With PBE+D3(BJ), we obtain for an atomically thin sheet of SnSSe in P21/m, #11 (2-layer slab) a nearest-neighbor distance averaged over all atoms of 2.628 Å, a vertical distance between the top and bottom atoms of 9.191 Å and a mean interlayer distance of 5.961 Å.
Calculations on Si5C in Imm2, #44 with SCAN yield an electronic DOS in a window of about ±0.2 eV centered on the Fermi energy of 0.053 states/eV per atom.
With HSE06@PBE, we obtain for a (1 0 0) slab of Ga3As2Sb in Imm2, #44 (4.1 Å thick) a calculated smallest direct gap of 2.169 eV.
Calculations on In6TeSSe4 in Cm, #8 with r²SCAN+D4 yield a calculated smallest direct gap of 0.779 eV.
With vdW-DF-cx, we obtain for NbAlN2Br2 in Pm, #6 a formation energy of -1.17 eV per atom.
Calculations on Hf_Bi (next to 2 Se and 4 Te) in Bi2Sb4Se2Te7 in P1, #1 (site fraction 1/4) with PET-OMAD-S+D3(BJ) (machine-learned potential) yield a substitution energy E_sub of -1.55 eV.
Calculations on the (110) surface of Ba2Te3 in I41md (7.0 Å film) with rSCAN yield a calculated VBM–CBM gap of 0.91 eV.
Calculations on Gd8O8Se3S in P-3m1, #164 with DFT (PBE) yield a maximum local spin moment of 6.771 μ_B and a mixing enthalpy with respect to P-3m1 Gd2O2Se and P-3m1 Gd2O2S of 3.461 meV per atom.